At the SevenNet-0 (machine-learned potential) level, cubic GeMg2S4 [Fd-3m, #227] shows a VRH shear modulus G of 28.40 GPa, a VRH Young's modulus of 74.93 GPa, a second-order elastic constant C11 of 97.75 GPa, a second-order elastic constant C12 of 54.59 GPa, a second-order elastic constant C44 of 34.14 GPa and a Poisson's ratio (Voigt–Reuss–Hill average) of 0.319.
At the PET-MAD-S 1.6 (machine-learned potential) level, orthorhombic AlCu2 [Immm, #71] (remark: doubtful: it relaxed to a cell whose proportions differ from the given one's by over 8%) shows a VRH shear modulus G of 62.63 GPa, a VRH Young's modulus of 162.0 GPa, a Poisson's ratio (Voigt–Reuss–Hill average) of 0.293, a longitudinal wave velocity of the polycrystalline aggregate of 5.546 km/s, a transverse sound velocity v_t of the polycrystalline aggregate of 3.001 km/s and a Θ_D (elastic) of 432.4 K.
At the MACE-MPA-0 (machine-learned potential) level, tetragonal Au4Mg3Mn [I4/mmm, #139] shows a VRH shear modulus G of 28.26 GPa, a VRH Young's modulus of 76.31 GPa, a second-order elastic constant C11 of 139.5 GPa, a second-order elastic constant C12 of 37.57 GPa, a second-order elastic constant C13 of 77.10 GPa and a second-order elastic constant C33 of 100.3 GPa.
At the PET-OMat-S (machine-learned potential) level, monoclinic Ge5SeSnTe5 [Pm, #6] shows a VRH shear modulus G of 18.30 GPa, a VRH Young's modulus of 45.74 GPa, a Poisson's ratio (Voigt–Reuss–Hill average) of 0.250, a longitudinal wave velocity of the polycrystalline aggregate of 3.073 km/s, a transverse sound velocity v_t of the polycrystalline aggregate of 1.774 km/s and a Θ_D (elastic) of 191.9 K.
At the PET-OMAD-S (machine-learned potential) level, tetragonal AsBaPd2Sb [I4/mmm, #139] shows a VRH shear modulus G of 33.81 GPa, a VRH Young's modulus of 89.16 GPa, a second-order elastic constant C11 of 126.0 GPa, a second-order elastic constant C12 of 52.49 GPa, a second-order elastic constant C13 of 63.54 GPa and a second-order elastic constant C33 of 126.8 GPa.
At the PET-OMat-S (machine-learned potential) level, AgZn2InSe4 [Pm] shows a VRH shear modulus G of 18.03 GPa, a VRH Young's modulus of 48.02 GPa, a Poisson's ratio (Voigt–Reuss–Hill average) of 0.332, a longitudinal wave velocity of the polycrystalline aggregate of 3.680 km/s, a transverse sound velocity v_t of the polycrystalline aggregate of 1.847 km/s and a Θ_D (elastic) of 207.4 K.
According to SevenNet-0 (machine-learned potential), orthorhombic CoRhScSi2 [F222, #22] has a VRH shear modulus G of 45.41 GPa, a VRH Young's modulus of 124.5 GPa, a maximum zone-centre vibrational frequency of the computational cell of 474.1 cm^-1, an energy relative to the I-4m2 ordering of -8.283 meV atom⁻¹, a Poisson's ratio (Voigt–Reuss–Hill average) of 0.371 and a longitudinal wave velocity of the polycrystalline aggregate of 6.108 km/s.
According to r2SCAN+D3(BJ), tetragonal FeO4 [I-42m, #121] has a VRH shear modulus G of 7.96 GPa, a VRH Young's modulus of 20.59 GPa, a second-order elastic constant C11 of 35.03 GPa, a second-order elastic constant C12 of 2.61 GPa and a second-order elastic constant C13 of 10.56 GPa.
According to PET-OMat-S (machine-learned potential), orthorhombic CTaTi2 [Cmmm, #65] has a VRH shear modulus G of 87.90 GPa, a VRH Young's modulus of 221.7 GPa, a Poisson's ratio (Voigt–Reuss–Hill average) of 0.261, a longitudinal wave velocity of the polycrystalline aggregate of 5.737 km/s, a transverse sound velocity v_t of the polycrystalline aggregate of 3.261 km/s and a Θ_D (elastic) of 442.6 K.
According to PET-OMAD-S (machine-learned potential), tetragonal Ba4Ga [I4/m, #87] has a VRH shear modulus G of 8.04 GPa, a VRH Young's modulus of 19.28 GPa, a second-order elastic constant C11 of 15.28 GPa, a second-order elastic constant C12 of 7.86 GPa, a second-order elastic constant C13 of 5.27 GPa and a second-order elastic constant C33 of 31.72 GPa.
At the MACE-MPA-0 (machine-learned potential) level, tetragonal Co4Ni3Pd2Pt [P4mm, #99] shows a VRH shear modulus G of 86.20 GPa, a VRH Young's modulus of 226.1 GPa, a second-order elastic constant C11 of 342.1 GPa, a second-order elastic constant C12 of 88.46 GPa, a second-order elastic constant C13 of 167.7 GPa and a second-order elastic constant C33 of 267.9 GPa.
At the SevenNet-l3i5 (machine-learned potential) level, CsAcTe2 [P63/mmc] shows a VRH shear modulus G of 7.69 GPa, a VRH Young's modulus of 20.42 GPa, a second-order elastic constant C11 of 33.10 GPa, a second-order elastic constant C12 of 17.77 GPa, a second-order elastic constant C13 of 14.36 GPa and a second-order elastic constant C33 of 22.82 GPa.